Computed values

Si dangling bond (backed by three N) with added Cl near the interface of SiO2 on Si3N4, 6.8 Å into the amorphous Si3N4 from interface 1
functional: r²SCAN
remark: one site in one model; one charge is only metastable; the glass itself may hold the carrier; a lower structure may be missing; the same calculation in HSE06 missed its lab check
thermodynamic transition level ε(+1/0) relative to the valence band maximum of amorphous Si3N4: -0.22 eV